Calculated properties

Formula, Case, Theory, Remark, Net Al growth per cycle (400 °C) [atoms/nm²], Net Zr growth per cycle (400 °C) [atoms/nm²]
thermal (non-plasma) ALD process for ZrAl3 on Al-terminated D0_23 ZrAl3(110) with sequential ZrCl4 and Al(C2H5)3 exposures, "doses: 10 Pa for 2 s then 100 Pa for 10 s, with 5 s purges", a mean-field microkinetic model on optB88-vdW//rev-vdW-DF2 (worse than guessing on published processes), "this model missed its lab check; the cycles deposit an excess of the co-reactant's metal, off the film's composition, with solid C favoured; the amount may depend on the film's assumed reach; the co-reactant alone keeps depositing its own metal", 390, 5.4